First-principles data

Compound; Space group; Case; Theory; Remark; Result; lab value
Co2AgZn9; P4/mmm, tetragonal; -; r²SCAN+rVV10; -; density of states within about 0.4 eV of the Fermi energy 0.411 states/eV per atom; -
(010)-oriented Ge3SiC4 surface; Cm, monoclinic; 9.8 Å thick film; r²SCAN; doubtful: it includes the strain energy of another functional's geometry; surface formation energy 1.0 J/m^2; -
(101)-oriented SrCoZnP surface; P4/nmm, tetragonal; 3.5 Å thick film; GGA-PBEsol; -; surface formation energy 1.1 J/m^2; -
Ga3AlN4; Fmm2; neutral N vacancy (site 1 of 4), 32-atom cell; DD-RSH-CAM; doubtful: the run may have ended in a false, metastable or unconverged electronic or spin state; "theoretical largest eigenvalue gap in the neighborhood of the Fermi level 2.455 eV; theoretical E_LUMO − E_HOMO 0.000 eV; total spin magnetic moment of the cell 0.500 μ_B; maximum spin magnetic moment on a single atom 0.136 μ_B"; Al0.25Ga0.75N (alloy): optical gap 4.2 eV (film, nanostructure, 10 K, approximate absorption edge, waveguide layer in GaN quantum dot heterostructure, photoluminescence excitation)
K3Ir2O6; R-3, rhombohedral; V_Ir× (site 1 of 3), 44 atoms per supercell; HSE; -; "theoretical largest eigenvalue gap in the neighborhood of the Fermi level 1.218 eV; theoretical E_LUMO − E_HOMO 1.218 eV; total spin magnetic moment of the cell 3 μ_B"; -
(010)-oriented TiNi5 surface; Cmmm, orthorhombic; 10.5 Å thick film; r²SCAN; -; E_vac − E_F 4.6 eV; -
Cd3HgSe4; Pm; neutral Hg vacancy, 32-atom cell; r²SCAN; -; "mean outward displacement of first-shell atoms from the defect site -0.182 Å; maximum host-atom displacement Δr_max 0.201 Å"; -
VCrB2; Amm2, orthorhombic; Ti_V, 1/7 substitution; HSE; -; density of states within about 0.4 eV of the Fermi energy 0.333 states/eV per atom; -
BaMg9Al3; C2/m, monoclinic; Cu_Mg (10-fold site), 1/36 substitution; r²SCAN+SOC; doubtful: it includes the strain energy of another functional's geometry; energy of substitution -0.1 eV; -
Pb3SnS3Se; R3m, rhombohedral; Pb_Se×, 32-atom supercell, elemental reference states; MACE-MPA-0 (machine-learned potential); -; formation energy 2.5 eV; -
La8P4Se2S; C2/m, monoclinic; -; GGA-PBEsol; -; incompressibility 71 GPa; -
(10-10)-oriented Mg3Y3Au2Cu surface; P-62m, hexagonal; 13.0 Å thick film; r²SCAN; -; "average nearest-neighbor distance ⟨d_NN⟩ 2.837 Å; extent of the slab's atomic coordinates along the surface normal 11.61 Å; smallest interatomic separation 2.673 Å"; -
Lu2MnSe4; I41/amd, tetragonal; Hf_Lu, 1/8 substitution; GGA-PBEsol; -; energy of substitution 1.5 eV; -
Sr8S2Te5Se; Immm, orthorhombic; -; GGA-PBEsol; -; "hole effective mass (harmonic mean over directions) 0.390 mₑ; ΔH_mix relative to Sr4SSe3 (Cmmm) and Sr4STe3 (Cmmm) 21.51 meV per atom"; -
HfSSe; Cm, monoclinic; 2D slab, 1L nanosheet; DFT-LDA; -; ionization energy 5.9 eV; -
PoSbBr; P3m1, trigonal; 2D slab, 2L; TASK; doubtful; ionization energy 6.6 eV; -
Li2ZrO3 (lithium metazirconate); Cmmm, orthorhombic; (010) slab, 14.2 Å thick film; r²SCAN; doubtful: the cell isn't fully relaxed; electron affinity χ 2.1 eV; -
(100)-oriented Hf2Zr2VN5 surface; C2/m, monoclinic; 13.7 Å thick film; r²SCAN; -; "density of states within about 0.2 eV of the Fermi energy 0.290 states/eV per atom; spin polarization near E_F 1.77 %; maximum spin magnetic moment on a single atom 1.901 μ_B"; -
BaInBi4; F-43m, cubic; Sb_Bi, 25% Sb doping; SCAN+rVV10; doubtful: the cells may differ in a second way, such as a distortion that only some of them made, so their differences needn't come from the stated change; "reflectance (589 nm) 62.47 %; refractive index at a wavelength of 589 nm 2.483; imaginary part of the refractive index at 589 nm 3.787; refractive index at a wavelength of 193 nm 0.612; imaginary part of the refractive index at 193 nm 1.855"; -
Mg4CuZn; I422; (100) surface, 9.8 Å film; HSE12s; -; theoretical bandgap 0.0 eV; -
ScNi2Al; Fm-3m; -; MACE-MPA-0 (machine-learned potential); -; formation energy -0.6 eV/atom; -
LaYPS; R3m, rhombohedral; V_S×, 52 atoms per supercell; OFR2; -; density of states within about 0.4 eV of the Fermi energy 0.367 states/eV per atom; -
WN2 (tungsten dinitride); P6422, hexagonal; (10-11) slab, 11.9 Å thick film; r²SCAN; -; electron affinity χ 4.8 eV; -
(10-10)-oriented Ti5Ta surface; P-62m, hexagonal; 13.0 Å thick film; r²SCAN; doubtful: it includes the strain energy of another functional's geometry; surface formation energy 1.9 J/m^2; -
(100)-oriented Ga3N2P surface; Imm2, orthorhombic; 8.5 Å thick film; GGA-PBEsol; -; surface formation energy 1.1 J/m^2; -
La5In2As; I4/mcm, tetragonal; As_In×, 32 atoms per supercell; r²SCAN; -; "mean outward displacement of first-shell atoms from the defect site -0.119 Å; maximum host-atom displacement Δr_max 0.345 Å"; -
Sn3Si2; Imma; neutral Si vacancy (site 1 of 2), 30-atom cell; r²SCAN; -; maximum host-atom displacement Δr_max 2.440 Å; -
Mg4SiGeO8; F-43m, cubic; -; rigid-ion Morse (force field); -; atomic volume 10 A^3/atom; -
RhAg8; I4/mmm, tetragonal; -; MACE-MPA-0 (machine-learned potential); -; atomic volume 17 A^3/atom; -
ZrCuGa; Pnma; -; r²SCAN; -; density of states within about 0.4 eV of the Fermi energy 0.643 states/eV per atom; -
(110)-oriented Sc2MoMn surface; P4mm, tetragonal; 6.4 Å thick film; HISS; -; density of states within about 0.2 eV of the Fermi energy 0.591 states/eV per atom; -
(010)-oriented TaNbNi surface; Fddd, orthorhombic; 4.2 Å thick film; r²SCAN; -; E_vac − E_F 4.1 eV; -